| compound | space group | system | theory | remark | result | expt. |
|---|---|---|---|---|---|---|
| MnTeMoO6 | - | neutral V(O) (site 3 of 3) in a sheet, 36-atom supercell | r2SCAN+rVV10 | doubtful | electron affinity 4.80 eV | - |
| tetragonal Ti2Ag3(100) slab | P4/nmm | t_film = 6.7 Å | PBEsol+DMFT | - | calculated energy band gap 0.00 eV | - |
| monoclinic AuTlBr4 | C2/m | free-standing 2D crystal, 4-layer-thick film | r2SCAN+rVV10 | - | E_vac − E_VBM 6.91 eV | - |
| Sc4Ru3Pd | P4/mmm | neutral Pd vacancy, 32-atom cell | OFR2 | - | N(E) within ~0.4 eV of EF 0.626 states/eV per atom | - |
| cubic Sr2RuAlO6 | Fm-3m | La(Sr), 1 of 8 replaced | SCAN+rVV10 | not the ground state | total magnetic moment per cell 11 Bohr magnetons; largest on-site spin moment 1.778 Bohr magnetons | - |
| cubic Co6BSnPb | F-43m | - | r2SCAN+SOC | - | calculated energy band gap 0.00 eV | - |
| tetragonal Ti4IrCo(101) slab | P4/mmm | t_film = 11.5 Å | r2SCAN | - | mean nearest-neighbor separation 2.553 Å; slab thickness between the outermost nuclei 10.59 Å; smallest interatomic separation 2.392 Å | - |
| cubic Cs2NaAsBr6 | Fm-3m | neutral V(Cs), 30-atom supercell | PBEsol+D3(BJ) | - | calculated largest spacing between adjacent energy levels near the Fermi level 2.352 eV; calculated occupied-unoccupied gap 0.000 eV | - |
| monoclinic Al4Si4TeSe3 | Pm | - | LDA | - | hole conductivity effective mass (directional harmonic mean) 0.359 mₑ | - |
| monoclinic Ba2Ca3Ag2(110) slab | C2/m | t_film = 8.4 Å | optB86b-vdW | doubtful: it includes the strain energy of another functional's geometry | specific surface energy 0.59 J/m² | - |
| tetragonal Au4InBiSb2 | I4/mmm | neutral In(Bi), 32-atom supercell | PBEsol | - | N(E) within ~0.4 eV of EF 0.453 states/eV per atom | - |
| trigonal Ca9Sn3O2 | P-3m1 | Mg(Ca) (14-fold site), 1 of 18 replaced | r2SCAN+D3(BJ) | - | substitutional energy 1.34 eV | - |
| LiNbO3-type ZnTiO3 | R3c | Hf substituting for Zn, 1 in 8 | PBEsol | - | total magnetic moment per cell 2 Bohr magnetons; largest on-site spin moment 0.275 Bohr magnetons | - |
| Zr4AuSnC2 | P-6m2 | neutral C interstitial, 32-atom cell | HISS | - | N(E) within ~0.4 eV of EF 0.354 states/eV per atom | - |
| tetragonal Ta2NbAl2(100) slab | P4/mbm | t_film = 13.9 Å | r2SCAN | - | specific surface energy 2.78 J/m² | - |
| Si5C7 | Pm | Sn substituting for Si (site 5 of 5), 1 in 20 | HSE06 | doubtful: it includes the strain energy of another functional's geometry | substitutional energy 3.68 eV | - |
| orthorhombic Ti3AgCu4 | Pmm2 | - | optB88-vdW | - | N(E) within ~0.4 eV of EF 0.847 states/eV per atom | - |
| monoclinic HfTaS2Se2 | C2/m | P(S), 1 of 12 replaced | mBEEF | - | N(E) within ~0.4 eV of EF 0.346 states/eV per atom | - |
| tetragonal Fe3Co2(110) slab | P4/mmm | t_film = 7.9 Å | PBEsol | - | N(E) within ~0.2 eV of EF 0.733 states/eV per atom; spin polarisation near the Fermi level -54.07 %; largest on-site spin moment 2.869 Bohr magnetons | - |
| trigonal NbCr6Sn3Ge3 | P3m1 | - | r2SCAN | - | N(E) within ~0.4 eV of EF 0.948 states/eV per atom | - |
| triclinic SnGe3Se4S4 | P1 | - | r2SCAN+D3(BJ) | - | average nearest-neighbor distance around Sn (CN = 4) 2.509 Å | - |
| monoclinic NiPSe3 | C2/m | free-standing 2D crystal, 2-layer-thick film | rVV10 | not the ground state | calculated energy band gap 0.00 eV | bulk NiPSe3 (C2/m): optical gap 1.2 eV |
| orthorhombic EuZn2Si2 | Fmmm | - | r2SCAN | - | total magnetic moment per atom 1.39 μB per atom | - |
| Ag8Cu | P-31m | - | MEAM (force field) | - | Hill shear modulus 35.37 GPa; modulus of elasticity (Hill average) 96.28 GPa; single-crystal elastic constant C11 175.4 GPa; single-crystal elastic constant C12 91.44 GPa; single-crystal elastic constant C13 79.01 GPa; single-crystal elastic constant C33 189.9 GPa | - |
| rhombohedral Sc3VO6 | R-3 | Hf(V) (site 2 of 2), 1 of 4 replaced | r2SCAN+rVV10 | - | substitutional energy -2.32 eV | - |
| Ti2ZrMoC4 | R3m | - | BLYP | - | N(E) within ~0.4 eV of EF 0.305 states/eV per atom | - |
| monoclinic Na2ZrSe3 | C2/m | Mg(Na) (site 1 of 3), 1 of 12 replaced | RS-DDH | - | calculated largest spacing between adjacent energy levels near the Fermi level 1.386 eV; largest on-site spin moment 0.135 Bohr magnetons | - |
| Heusler TiCo2Al | Fm-3m | Cu substituting for Co, 1 in 16 | r2SCAN+rVV10 | - | N(E) within ~0.4 eV of EF 0.355 states/eV per atom; total magnetic moment per cell 9.995 Bohr magnetons; largest on-site spin moment 1.022 Bohr magnetons | - |
| trigonal FeCo6Pd | P3m1 | - | HSE06 | doubtful: the run may have ended in a false, metastable or unconverged electronic or spin state | total magnetic moment per atom 1.84 μB per atom | - |
| tetragonal ZrPd2Si2 | I4/mmm | - | MS-PBEl | - | N(E) within ~0.4 eV of EF 0.497 states/eV per atom | - |
| orthorhombic Ag3BrI2 | Imm2 | - | r2SCAN+D4 | - | me* 0.21 mₑ | - |
| tetragonal BaIn2Te4 | P4/nbm | neutral V(Te), 28 atoms per supercell, pure elements as reference | optB88-vdW | doubtful: it includes the strain energy of another functional's geometry | energy of formation 1.88 eV | - |